Simulation summary

HSE06//r²SCAN+rVV10 run on GaN(10-10), with one NH2 on each top Ga and one H on each top N, after replacing 6.1 NH2 per nm² by Cl, reaction NH2(surface) + 1/2 Cl2(g) → Cl(surface) + 1/2 N2(g) + H2(g), 0.99 nm² cell (remark: not checked against measurements) finished: mean reaction energy between zero coverage and this coverage = -0.76 eV